{"compound": "Y3Pd4Ga4", "space_group": "C2/m", "system": "Cd substituting for Ga, 1 in 12", "method": "HSE06 hybrid DFT", "near-Fermi-level density of states (DOS, window half-width ≈ 0.4 eV) [states/eV per atom]": 0.442}
{"compound": "Sr2CaPd3Sb4", "space_group": "P-4m2", "system": "neutral Pd-on-Sb antisite (site 2 of 3), 30-atom cell", "method": "DFT (PBEsol)", "near-Fermi-level density of states (DOS, window half-width ≈ 0.4 eV) [states/eV per atom]": 0.447}
{"compound": "ilmenite-type CuVO3", "space_group": "R-3", "system": "Rh-for-Cu substitution (Rh_{Cu}), 1/8 substitution", "method": "r²SCAN+D3(BJ)-ATM", "cell spin magnetic moment [μB]": 2, "largest local magnetic moment (spin contribution) [μB]": 0.628}
{"compound": "orthorhombic CsBeBr3", "space_group": "Cmc21", "system": "(010) slab, 21.4 Å thick", "method": "r2SCAN meta-GGA", "remark": "doubtful: the cells may differ in a second way, such as a distortion that only some of them made, so their differences needn't come from the stated change", "electron affinity (EA) [eV]": 1.39}